First-principles data

| Formula | Symmetry | System | Theory | Remark | Result |
|---|---|---|---|---|---|
| Li2 O3 Ta1 | C2/m | - | r2SCAN meta-GGA | - | mh* (harmonic average over directions) 1.659 m₀ |
| ordered Rb₀.₂K₀.₈F | C2/m | - | r2SCAN+D4 | doubtful | mh* (harmonic average over directions) 2.906 m₀ |
| Ag2 Cl4 Cu1 Li1 | I4̄2m | - | PBEsol+U | - | mh* (harmonic average over directions) 1.463 m₀ |
| Cs1 Cu1 Se1 | Cmcm | - | DFT-LDA | - | mh* (harmonic average over directions) 0.586 m₀ |
| Ca2WSeO8 | P2/c | - | r2SCAN meta-GGA | - | mh* (harmonic average over directions) 2.348 m₀ |
| Bi1 In1 Sb2 Se6 | Cm | ultrathin sheet, 1 layer thick | r2SCAN+D4 | - | mh* (harmonic average over directions) 0.829 m₀ |
| Cl3 Tl1 Zn1 | C2/m | - | r2SCAN+SOC | doubtful | mh* (harmonic average over directions) 1.598 m₀ |
| Hf2 Pt1 Se4 Te2 | Cm | - | optB88-vdW | doubtful: the gap is so narrow that the bands may be inverted | mh* (harmonic average over directions) 0.252 m₀ |
| MgCd3STe3 | P3m1 | - | r2SCAN+D4+SOC | - | mh* (harmonic average over directions) 0.254 m₀ |
| Ga2TeSe | C2/m | sheet, 1 layer | HSE12 | doubtful | mh* (harmonic average over directions) 2.574 m₀ |
| MgCdZnTe3 | Cm | - | r2SCAN+SOC | - | mh* (harmonic average over directions) 0.259 m₀ |
| HfSn2S5Se | Cm | - | rev-vdW-DF2 | - | mh* (harmonic average over directions) 0.487 m₀; Hf₃S₅Se–Sn₃S₅Se mixing energy (Cm endmembers as reference) 32.07 meV/atom |
| ordered Sr₀.₅Ca₁.₅Al₂O₅ | P1 | - | r2SCAN meta-GGA | doubtful | mh* (harmonic average over directions) 1.326 m₀ |
| Ca4 O5 Zn1 | I4 | - | r2SCAN+rVV10 | doubtful | mh* (harmonic average over directions) 2.353 m₀ |
| ordered Mg₀.₅Hg₀.₅PbP₂ | I4̄ | - | HSE06 hybrid DFT | - | mh* (harmonic average over directions) 0.076 m₀ |
| In6TeS2Se3 | Cm | - | r2SCAN+D3(BJ) | - | mh* (harmonic average over directions) 0.263 m₀ |
| Cd1 Ga4 P4 Se1 | Cm | - | GAM | - | mh* (harmonic average over directions) 0.327 m₀ |
| In3 O4 V1 | Imm2 | - | r2SCAN meta-GGA | - | mh* (harmonic average over directions) 0.389 m₀ |
| Al1 Na1 Se2 | I4̄2d | - | EV93 | - | mh* (harmonic average over directions) 0.701 m₀ |
| Li1 Na1 Te2 Zn1 | P3m1 | - | r2SCAN meta-GGA | - | mh* (harmonic average over directions) 0.463 m₀ |
| B1 Ba1 Cu1 Se3 | C2/m | - | rev-vdW-DF2 | doubtful | mh* (harmonic average over directions) 0.493 m₀ |
| Ba3 O8 Sr3 Ti1 | C2/m | - | r2SCAN meta-GGA | doubtful | mh* (harmonic average over directions) 1.015 m₀ |
| Br1 Ca1 O1 | C2/m | ultrathin sheet, 3L | r2SCAN meta-GGA | doubtful | mh* (harmonic average over directions) 4.405 m₀ |
| CsKLi2Cd2O4 | Cm | - | mBJ | doubtful | mh* (harmonic average over directions) 2.496 m₀ |